compound, space group, functional, result
MnCo2Ge2, I4/mmm, DFT (PBE), magnetic moment per atom 0.8 Bohr magnetons per atom
K₂WCl₆, I4/m, r²SCAN+rVV10, magnetic moment per atom 0.0 Bohr magnetons per atom
Li₂MgBr₄, I4̄2m, HSE06 hybrid DFT, theoretical bandgap 5.8 eV
HfMn₂Au, Fm3̄m, r2SCAN meta-GGA, theoretical bandgap 0.0 eV